r2SCAN+rVV10 gives trigonal TlYGeCl₆ [P312, #149] a band gap pressure coefficient of -70.5 meV/GPa, a theoretical band gap volume deformation potential of 1.17 eV, a theoretical direct-gap volume deformation potential a_V of 1.01 eV and a bulk modulus of elasticity of 16.5 GPa. r²SCAN gives rhombohedral Pb₈Cd(BO₃)₆ [R3̄, #148] a band gap pressure coefficient of -111 meV/GPa, a theoretical band gap volume deformation potential of 4.43 eV, a theoretical direct-gap volume deformation potential a_V of 4.08 eV and a bulk modulus of elasticity of 40.0 GPa.